Calculated properties

trigonal GaAl2Sb3(11-20) slab [P3m1], 6.6-Å-thick slab / PBE / mean nearest-neighbor separation 2.690 Å / distance between the top and bottom atomic planes of the slab 4.932 Å / shortest interatomic contact 2.677 Å
tetragonal Hf3Ge2 [P4/mbm] / PET-OMAD-S (machine-learned potential) / cell volume per atom 18.4 A^3/atom
TaNbCN [P3m1], neutral Ta vacancy, 36-atom cell / PBEsol / average outward breathing displacement of the defect's nearest neighbours 0.133 Å / largest displacement of a host atom 0.250 Å
hexagonal titanium dioxide (TiO2) [P6222] / rSCAN / electron band mass 1.21 m_e; vs lab value: TiO2 (anatase, I41/amd): electron mass = 1 m_e (approximate)
δ1-molybdenum mononitride(11-20) slab, 4.3-Å-thick slab / PET-OMat-S (machine-learned potential) / surface energy γ 1.85 J/m2
Sc2Sb6SeSTe10, 2D slab / PBE (remark: doubtful: it includes the strain energy of another functional's geometry) / formation energy from the elements -0.36 eV/atom
cubic tin disulfide (SnS2) [Fd-3m] / PBE / unit-cell parameter a 10.55 Å / D_calc 4.136 g/cm³ / mean nearest-neighbor separation 2.603 Å / average distance between S and its 3 nearest neighbours 2.603 Å; vs lab value: SnS2 (α): density = 4.5 g/cm³
orthorhombic Ge2N2O [Cmc21], neutral vacancy on the germanium sublattice, 30 atoms/cell / vdW-DF-C09 / cell spin magnetic moment 4 μB / maximum local spin moment 0.903 μB
cubic In3Te4 [Fd-3m], neutral carbon interstitial, 28 atoms/cell / r²SCAN (remark: doubtful: the cells may differ in a second way, such as a distortion that only some of them made, so their differences needn't come from the stated change) / largest displacement of a host atom 2.699 Å
ZnO [F-43m], (110) surface, 6.5 Å film / PET-OMAD-S+D3(BJ) (machine-learned potential) / surface energy γ 1.36 J/m2
trigonal CdZn2SSe2(11-20) slab [P3m1], 8.1-Å-thick slab / PBEsol+D3 / ionization energy 5.79 eV
BiSbS2Br2 [Pmn21] / PBE+D3 / electron band mass 0.40 m_e
L12 Cu3Au(111) slab [Pm-3m], 8.8-Å-thick slab / EAM (force field) / surface energy γ 1.31 J/m2
L12 AgAu3 [Pm-3m] / PBEsol / D(E) averaged from about 0.4 eV below to about 0.4 eV above EF 0.271 states/eV per atom / Voigt–Reuss–Hill shear modulus 30.22 GPa / VRH Young's modulus 85.32 GPa / highest Γ-point phonon frequency of the simulation cell 160.2 1/cm / ΔE_mix vs. Fm-3m Ag and Fm-3m Au -46.77 meV atom⁻¹ / polycrystalline Poisson's ratio ν (Hill average) 0.412
tetragonal TaNiAl2(100) slab [I-4m2], 5.6-Å-thick slab / EAM (force field) / surface energy γ 1.29 J/m2
PbGe [F-43m], neutral H interstitial, 32-atom cell / PBE / largest displacement of a host atom 0.524 Å